Computed values

- CsCuUSe3 (Cmcm): r²SCAN+rVV10 magnetic moment 0.33 μB/atom
- MgFe3Rh4 (Pmmm): DFT (r2SCAN) permittivity at 633 nm (ε1) 5.7, permittivity at 633 nm (ε2) 32
- TiVSnC (P-3m1): DFT (r2SCAN) permittivity at 633 nm (ε1) 2.3, permittivity at 633 nm (ε2) 15
- Zr4AgZn3 (P4/mmm): DFT (r2SCAN) resistivity times mean free path along worst axis 17.5 ×10⁻¹⁶ Ω m²